Simulation summary

We ran PBEsol on rescaled r2SCAN geometries on one additional F atom incorporated in an amorphous W$_{36}$Si$_{14}$N$_{50}$ matrix (in one cell, at the highest saddle of the easiest endless path, with nearby atoms Si 1.76, W 2.05, N 2.25 Å away, without zero-point energy) (remark: not checked against measurements; the glass itself settled at a site, which makes this unsure; a most stable site has a host atom moved to another place, and a lower one may have been missed; for H in metallic glasses such barriers are mostly above the measured ones; a learned potential made the glass) and found that its diffusion activation energy is 3.92 eV.

When a C atom (bonded to H, 2 C and Pt; one of 3 alike) of intact adsorbed Pt(MeCp)Me3 on hydroxylated monoclinic ZrO2(-111), with 4.5 bridging OH per nm² (coverage 0.75 per nm²) is calculated with PBEsol ΔSCF on r2SCAN+rVV10 geometries (remark: not checked against measurements), the core-level C 1s binding-energy shift (relative to C bonded to H, 2 C and Pt in gaseous Pt(MeCp)Me3, a mean over 3 such atoms) is -0.73 eV.